Simulation summary

| Compound | Case | Theory | Remark | Average first-shell distance around beryllium [Å] | Displacement Δr of Be relative to the host lattice site [Å] | ⟨dNN⟩ of the replaced atom in the pure host [Å] |
|---|---|---|---|---|---|---|
| GaAlAs2 (P-4m2) with Be on 12.5% of the Al sites (1.4×10²¹ cm⁻³) | ordered alloy, periodic array of neutral dopants, at the undoped r2SCAN lattice, site symmetry -42m | DFT-r2SCAN | not checked against measurements | 2.304 | 0.00 | 2.454 |
| silicon (space group Fd-3m) substitutionally doped with beryllium to 7.7×10²⁰ atoms/cm³ (1.56 atomic percent) | periodic array of neutral dopants, at the undoped r2SCAN lattice, site symmetry -43m | DFT-r2SCAN | not checked against measurements | 2.243 | 0.00 | 2.357 |